First-principles data

1. Si on the Ta site at the (10-11) twin boundary in WC-type TaN, substitutional at the most open Ta site, one solute per 0.90 nm²: r2SCAN (remark: not checked against measurements) segregation energy relative to a substitutional site in bulk TaN (negative = favorable segregation) -1.10 eV